DFT results

* amorphous InGaZnO₄ (a-InGaZnO₄), O atom (neighbours Ga at 1.82 Å (which has 4 O), Zn at 1.95 Å (4 O), Zn at 1.98 Å (4 O), In at 2.48 Å (5 O)), undefected host, quenched structure no. 4, broadening width 1 eV, energies corrected to reproduce the experimental peak in ZnO: LAK with a full core hole on r2SCAN geometries (remark: such values missed their lab check; a learned potential made the glass) rising-edge energy at 0.25 Mb in the O K-edge absorption spectrum 532.21 eV, O K-edge XAS centroid (528–548 eV) 538.57 eV, energy of the 1st of 3 peaks in the oxygen K-edge X-ray absorption spectrum 535.6 eV, O K-edge absorption peak energy (2nd of 3 peaks) 538.3 eV, energy of the 3rd of 3 absorption maxima at the oxygen K edge 540.5 eV